Task: estimate the TPSS result for Mo6GeSi [Pm-3].
Answer: theoretical band gap 0.0 eV

Q: What does DFT-r2SCAN give for KB₃S₅ [P1]?
A: The theoretical band gap is 2.9 eV.

Q: What does AM05 give for In₂Al₂N₃As [Pmm2]?
A: The theoretical band gap is 0.0 eV.

Q: What does DFT-r2SCAN give for TaNb₂W₃ [Amm2]?
A: The theoretical band gap is 0.0 eV.